When HfSSe (space group P3m1) (-1% biaxial strain in the (0001) plane) is calculated with PBE+D3(BJ), the lattice constant a is 3.619 Å, the lattice constant c is 5.947 Å, the density is 7.126 g/cm³, the mean distance to the nearest neighbour is 2.571 Å, the shortest distance from Se to its first shell of neighbours is 2.660 Å and the longest distance from Se to its first shell of neighbours is 2.660 Å.